At the mBJ level, rhombohedral YSbO₃ (space group R3m, No. 160) shows an electron effective mass of 0.82 m₀.

At the PBEsol level, CsNaIn2Br4 (space group P2/m) shows an electron effective mass of 0.41 m₀.

According to r2SCAN, monoclinic Cd₂Rb₂SSe₂ (space group C2/m, No. 12) has an electron effective mass of 0.24 m₀.

At the LDA level, rhombohedral AlGa₆Sb₇ (space group R3m, No. 160) (remark: doubtful: the gap is so narrow that the bands may be inverted) shows an electron effective mass of 0.02 m₀.

At the r2SCAN+D3(BJ) level, Na2MgZrTe4 (space group P2/m) (remark: doubtful) shows an electron effective mass of 0.33 m₀.

At the LAK level, Al3AsSb2 (space group Imm2) shows an electron effective mass of 0.39 m₀.

According to TASK, tetragonal Al₂GeS (space group I4̄2d, No. 122) has an electron effective mass of 0.31 m₀.

According to r2SCAN, trigonal TiSb₂O₆F₂ (space group P3̄, No. 147) (remark: doubtful) has an electron effective mass of 1.42 m₀.

According to PBEsol, tetragonal MnSrCs₂I₅Br (space group I4mm, No. 107) (remark: doubtful) has an electron effective mass of 1.57 m₀.

At the PBEsol level, hexagonal Sr₃Li₃P₂Sb (space group P6̄2m, No. 189) shows an electron effective mass of 0.29 m₀.

At the HSE06 level, rhombohedral Ge₄MgSSe₄ (space group R3m, No. 160) shows an electron effective mass of 0.28 m₀.

At the PBEsol level, ScAgS2 (space group P3m1) shows an electron effective mass of 0.82 m₀.

At the WC level, rhombohedral ScInO₃ (space group R3c, No. 161) shows an electron effective mass of 0.39 m₀.

According to LDA+SOC, cubic GaNaFr₂F₆ (space group Fm3̄m, No. 225) has an electron effective mass of 0.40 m₀.

At the LDA level, AlVO4 (space group Cmcm) (remark: doubtful) shows an electron effective mass of 2.19 m₀.

According to SOGGA11, Hg2ZnSeTe2 (space group Imm2) has an electron effective mass of 0.05 m₀.

At the r2SCAN level, tetragonal ordered AlP₀.₈Sb₀.₂ (space group I4̄m2, No. 119) (remark: doubtful) shows an electron effective mass of 0.36 m₀.

According to BLYP, rhombohedral ZnSrC₂O₆ (space group R3̄, No. 148) has an electron effective mass of 0.97 m₀.

At the PBEsol level, tetragonal SnMnRb₂S₄ (space group I4̄2m, No. 121) shows an electron effective mass of 0.56 m₀.

According to r2SCAN, Sc5AlN6 (space group P2/m) (remark: doubtful) has an electron effective mass of 0.26 m₀.

According to LAK, tetragonal Zr₂N₂O (space group I4/mmm, No. 139) (remark: doubtful) has an electron effective mass of 0.40 m₀.

According to r2SCAN, tetragonal PbSi₆C₇ (space group I4̄m2, No. 119) has an electron effective mass of 0.33 m₀.

At the optPBE-vdW level, hexagonal Ga₂SrP₂ (space group P6₃/mmc, No. 194) (remark: doubtful) shows an electron effective mass of 0.07 m₀.

At the PBEsol level, K2H2IBr3 (space group P3m1) shows an electron effective mass of 0.43 m₀.

At the HISS level, monoclinic ordered CaCu₂Te₁.₅Se₀.₅ (space group Cm, No. 8) shows an electron effective mass of 0.22 m₀.

At the TASK level, Ba2PdH4 (space group I4/mmm) shows an electron effective mass of 0.68 m₀.

According to MS0, orthorhombic Sn₂HfSiO₈ (space group Cmm2, No. 35) has an electron effective mass of 0.33 m₀.

At the r2SCAN level, KNaLi2Be4P4 (space group C2/m) shows an electron effective mass of 0.45 m₀.

According to SOGGA11, AuBSe2 (space group I-42d) has an electron effective mass of 0.12 m₀.

According to WC, tetragonal ordered Sc₀.₅Ga₀.₂₅Al₀.₂₅N (space group P4/mmm, No. 123) has an electron effective mass of 0.29 m₀.

At the r2SCAN level, rhombohedral InNa₃Cl₆ (space group R3̄, No. 148) shows an electron effective mass of 0.71 m₀.

At the HSE06 level, monoclinic CdSr₂O₂Br₂ (space group C2/m, No. 12) shows an electron effective mass of 0.37 m₀.